Q: What does r2SCAN on r2SCAN+rVV10 geometries give for a surface Hf atom (bonded to 6 O, and to Cl of the adsorbate; 1.0 Å below the adsorbate-free surface's top heavy atom) beside reacted TaCl5 (split into Cl4Ta (on Hf and O) and Cl (on Hf)) on clean monoclinic HfO2(001) surface (0.95 nm⁻² coverage) (remark: the surface is metastable, as it has a lower form; other products may be lower)?
A: The ground-state q_Bader(Hf) is 2.63 e and the QTAIM charge of Hf in the presence of the core hole, including the hole's charge is 2.75 e.

Q: What does r2SCAN+rVV10 give for polar Pca2₁ ZrO2 containing Er on 6.25% of cation sites together with compensating O-site vacancies on 1.56% of O sites ((001) epitaxial film, biaxial strain of +2%, alloy modelled by one Zr30Er2O63 SQS, spatially uniform switching by oxygen transit through the metal planes, via Pbcm)?
A: The anion switching displacement relative to the cations (mean) is 0.746 angstrom and the average dynamical charge per anion along the switching path is -2.07 e.

Q: What does r2SCAN+rVV10//rev-vdW-DF2 give for the reaction MoH2(EtCp)2* → MoH(EtCp)2* + H* on Mo(110) precovered with 9.1 CO per nm² (supercell area of 1.75 nm²) (remark: the same calculation in rev-vdW-DF2 missed its lab check on clean surfaces' barriers)?
A: The energy of the activated complex relative to the reactant in the gas phase is -3.33 eV and the transition-state destabilization relative to the clean surface, both energies referenced to the gas (positive = less stable) is 1.71 eV.

Q: What does r2SCAN ΔSCF on HSE06 geometries give for an O atom (bonded to 2 Si at 1.61 to 1.62 Å with an angle of 155°; 4.1 Å from the defect's centre; 0.3 Å into the amorphous SiO2 from the interface) at a Si vacancy with added 3 H (charge 0; spin moment 1 μB; 3.3 Å into the Si from the interface) in a stack of Si(001)–SiO2 interface model 3 (remark: atoms' shifts narrowly missed their lab check; one small model of the interface; the mean of any spin-split line)?
A: The O 1s chemical shift relative to the same atom in the absence of the defect is 0.02 eV.

Q: What does PBEsol ΔSCF on r2SCAN+rVV10 geometries give for a C atom (bonded to 2 C and N) of intact adsorbed aniline on bare (010) β-Ga2O3 (0.73 nm⁻² coverage) (remark: its lab check passed, but had no case like this; the surface is metastable, as it has a lower form)?
A: The BE(C 1s) relative to E_vac of the surface prior to adsorption (single-line experimental calibration) is 292.15 eV.

Task: estimate the ωB97M-V/SMD//B3LYP-D4 result for the aqueous cleavage of the Si-N bond of Si(NH2)3-N(SiH3)2 (a cluster model of silicon nitride) by H2O2 with its O-O bond intact (extra explicit waters: 3, etchant: 1 M, mechanism: associative) (remark: this method missed its lab check; probably overstates the barrier, as another protonated group would leave first; rough, as its top isn't a saddle; ωB97M-V's Si-N barriers are far below those from measured etch rates).
Answer: ΔG‡ at 25 °C (maximum rise in G from the reactants or any prior on- or off-path minimum) 79.0 kJ mol⁻¹, decadic logarithm of the Eyring–Polanyi rate per bond in s⁻¹ at 25 °C with etchant at 1 mol dm⁻³ -1.1 and log k_2 (Eyring, per bond, k_2 in M⁻¹ s⁻¹, 25 °C, infinite dilution) 2.6

Task: estimate the r2SCAN+rVV10 result for a lone Sn adatom on the bare (001) facet of tetragonal W2N (isotypic with β-Mo2N) (remark: this method missed its lab check on barriers; the slab's magnetism may be an artefact; the surface is metastable, as it has a lower form).
Answer: minimum activation energy for surface diffusion by hopping 1.314 eV

Task: estimate the PBE0-D3(BJ) on r2SCAN+rVV10 geometries result for the reaction B-O + H2S → B-SH + H-O of one molecule with one B-O bond in BPSG with an atomic ratio B:P:Si = 3:2:14 (modeled as Si28B6P4O75) (at one 1.37 Å bond between the attacked B (bonded to 3 O) and the leaving O (bonded to 1 B and 1 Si, bond angle 127°), selected for its low transition state) (remark: the glass is a bond-switching model).
Answer: computed zone-centre energy gap of the cell prior to the molecule's arrival 7.81 eV, computed E_g(Γ) of the cell in the reactant complex 6.48 eV, computed gamma-point energy gap of the simulation cell at the TS geometry 7.14 eV and computed supercell band gap at Γ in the product state 6.49 eV

Q: What does r2SCAN+rVV10 give for a bilayer of PtSSe (Se-Pt-S from the bottom) on GaS sliding from AbbA BaC to AbbA CbA stacking (sites lettered from the bottom, anions in capitals, strained to a common lattice) (remark: not checked against measurements)?
A: The interlayer binding energy (in AbbA BaC stacking) is 16.23 meV/Å², the sliding energy barrier from AbbA BaC stacking is 16.06 meV per unit cell, the sliding barrier per area (out of AbbA BaC stacking) is 1.438 meV/Å² and the energy barrier for interlayer sliding away from AbbA CbA stacking is 10.57 meV per unit cell.

Task: estimate the GGA-PBEsol result for the band of the Si-H stretch of SiH bonded to Ge and two Si (one mode per cell) beside the reacting site before the step SiH2Cl2(g) → SiHCl2* + H* (at two bonded surface atoms (bare Ge and bare Ge)) on Si(110) covered with hydrogen except at the reacting site (1.3 nm² surface cell).
Answer: average length of the bonds undergoing the stretching vibration 1.513 angstrom

Task: estimate the collision theory for hard spheres 5 Å across result for the vapor-phase ligand metathesis of Rh(CH3)Cl2 with Al(CH3)3 giving Rh(CH3)2Cl and Al(CH3)2Cl (remark: not checked against measurements; no saddle was found, and the real rate may be far lower; needs a change of spin, so may be far slower).
Answer: upper limit of log10 of the reaction rate constant in cm³ per molecule per second (S = 0 pathway, 100 °C, P → ∞) -9.5, upper limit of log10 of the reaction rate constant in cm³ per molecule per second (S = 0 pathway, 200 °C, P → ∞) -9.5, upper limit of log10 of the reaction rate constant in cm³ per molecule per second (S = 0 pathway, 300 °C, P → ∞) -9.4 and upper limit of log10 of the reaction rate constant in cm³ per molecule per second (S = 0 pathway, 400 °C, P → ∞) -9.4

Task: estimate the ωB97M-V/SMD//B3LYP-D4 result for the first intermediate in the aqueous cleavage of the Si-Si bond of SiF3-Si(SiH3)(GeH3)2 (a cluster model of SiGe) by F⁻ (3 further explicit waters, etchant at 1 mol/L, associative path; at this point: adduct).
Answer: Wiberg bond index (WBI) for the Si-Si bond to the departing group 0.86, IAO-derived charge of the silicon center 1.73 e and IAO partial charge of the leaving silicon atom -0.20 e

Task: estimate the PBEsol ΔSCF on r2SCAN+rVV10 geometries result for a surface N atom (bonded to 2 H, and to C of the adsorbate; accepting an H bond from N, donating an H bond to N; 1.8 Å above the adsorbate-free surface's top heavy atom) beside reacted CO2 (turned into CH2NO2 (with NH2 from the slab, on Al)) on AlN(0001) with its top Al layer fully capped by NH2 and NH3 in a 3:1 ratio (1.00 nm⁻² coverage) (remark: its lab check passed, but had no case like this; the slab has an unscreened polarization field; the slab's own field lowers the top's lines by roughly 0.55 eV against the substrate's; other products may be lower).
Answer: BE(N 1s) relative to E_vac of the surface prior to adsorption (single-line experimental calibration) 403.61 eV and XPS chemical shift of N 1s from the substrate component 2.77 eV

Task: estimate the RPBE//rev-vdW-DF2 result for Cl loss from SiHCl3* to give SiHCl2* and Cl* on the Si-terminated (10-12) facet of NbSi2 already carrying 11.7 F adatoms per nm² (supercell area of 1.53 nm²) (remark: the surface itself rearranges; the layer rearranges into a lower form than its reference; the layer has a lower arrangement that the search missed; the barrier may be too high, as the path starts above the reactants' lowest state; counts from the reactant's rearranged layer; the top may be too high, as its layer is in a higher form than the reactant's; may include a further rebuilding of the surface; the reactant is unbound in this method, so this means little).
Answer: reaction barrier measured from the adsorbed reactant 2.02 eV

Q: What does rev-vdW-DF2 give for SiH3N(CH3)2 adsorbed on Ru/Si-terminated CsCl-type RuSi(110) precovered with 12.3 F per nm² (0.97 nm² cell) (remark: the surface itself rearranges; the layer rearranges into a lower form than its reference; an adsorbed state may be short-lived; it may split as it lands; the layer has a lower arrangement that the search missed; may include a further rebuilding of the surface)?
A: The shortest Si–Ru bond length between adsorbate and surface is 2.43 angstrom, the nearest-neighbour distance from adsorbate Si to surface Si is 2.90 angstrom, the shortest H–Ru bond length between adsorbate and surface is 1.64 angstrom, the longest C–N bond in the adsorbed species is 1.46 angstrom, the length of the N–Si bond in the adsorbed state is 1.72 angstrom and the longest Si–H bond in the adsorbed species is 1.83 angstrom.

Task: estimate the PBEsol ΔSCF on r2SCAN+rVV10 geometries result for a Si atom (bonded to 3 Cl and Si) of intact adsorbed Si2Cl6 on β-Si3N4(0001) with 6.0 OH and 6.0 NH per nm² (coverage 0.67 per nm²) (remark: its lab check passed, but had no case like this; the surface is metastable, as it has a lower form; partly dissociated, with a bond stretched by over 18%; a bond of the surface opens).
Answer: BE(Si 2p3/2) relative to E_vac of the surface prior to adsorption (single-line experimental calibration) 107.97 eV and XPS chemical shift of Si 2p3/2 from the substrate component 1.04 eV